- Ca4Zn3Cu3Al2 [Pm]: LDA (remark: doubtful: it includes the strain energy of another functional's geometry) energy of mixing ΔE$_{mix}$ (reference states: Ca$_2$Zn$_3$Al and Ca$_2$Cu$_3$Al, both in space group P63/mmc) -2.013 meV per atom